Compound, Space group, System, Theory, Volume [Å³ per atom]
ordered Cd₀.₅Zn₀.₅Te, P3m1, -, PET-OMat-S+D3(BJ) (machine-learned potential), 31
ordered WS₀.₅Se₁.₅, P3m1, -, optB88-vdW, 20
MoNbCrN₃, Imm2, -, DFT (PBEsol), 10
Hf₂Zr₃TaN₆, P3m1, -4.5% biaxial strain in the (0001) plane, SevenNet-l3i5 (machine-learned potential), 11
ordered Ga₀.₆Al₀.₄As, R3m, -, DFT-LDA, 22
Mg₂ZnO₃, I4/mmm, -1.6% biaxial strain in the (001) plane, SevenNet-0 (machine-learned potential), 10
PbSnSSe, Pm, -1% biaxial strain in the (001) plane, rev-vdW-DF2, 26
TiMoN2, P-6m2, at 3 GPa, DFT (PBE), 10